{"formula": "gas-phase oxidative addition of Si2H6 to Pt(CH3)2(CO)2 to form Pt(SiH3)2(CH3)2(CO)2", "xc": "PBE0-D3(BJ)//ωB97X-D3(BJ)", "remark": "the same calculation in ωB97M-V missed its lab check on activation energies", "activation enthalpy at 298 K relative to the separated reactants on the singlet surface [kJ mol⁻¹]": 79.0}
{"formula": "O interstitial in amorphous Ga-Zn-O (Ga:Zn = 1:5)", "case": "mean across sites", "xc": "HISS", "remark": "a learned potential made the glass; not checked against measurements; it may sooner change its charge at most sites; a lower hop is often missed", "lowest single-hop barrier (charge 0, the O-O bond passes to another pair of O) [eV]": 1.87}
{"formula": "SiH3SiH2* on Si-precovered Ir(211), 3.7 Si nm⁻²", "case": "surface cell area 1.09 nm²", "xc": "rev-vdW-DF2", "remark": "a pose with a barely broken bond is lower; an adsorbed state may be short-lived", "adsorbate net charge from Bader charge analysis [e]": 0.20, "adsorption-induced work function shift Δφ [eV]": -0.25, "highest harmonic vibrational frequency of the adsorbate [1/cm]": 2159}
{"formula": "Ir self-diffusion along the coincidence interface of Ir(111) with bcc Ta(110)", "case": "matched at 6:5 surface cells, rotated by 19.5°, Ta strained by 0.8% and -1.3%", "xc": "RPBE", "remark": "the same calculation in r2SCAN missed its lab check; an idealized interface; metastable, as the host can rebuild around the defect; the defect probably lies lower away from the interface; may depend on the cell's width", "iridium self-interstitial migration barrier, [-101] direction [eV]": 3.75, "iridium self-interstitial migration barrier, [1-21] direction [eV]": 3.75}